r²SCAN+D3(BJ) gives NbSeS (space group P3m1, no. 156) (4 + 4 superlattice) a density of 5.445 g/cm³, a mean distance to the nearest neighbour of 2.534 Å, a lattice constant a of 3.416 Å, a lattice constant c of 24.62 Å, a mean distance from S to its 3 nearest neighbours of 2.481 Å and a mean distance from Se to its 3 nearest neighbours of 2.588 Å.

HSE gives AuAgLa2O4 (space group P-1, no. 2) (1 + 1 superlattice) a density of 7.331 g/cm³, a mean distance to the nearest neighbour of 2.224 Å, a lattice constant a of 3.851 Å, a lattice constant b of 4.440 Å, a lattice constant c of 8.577 Å and a mean distance from Au to its 2 nearest neighbours of 2.020 Å.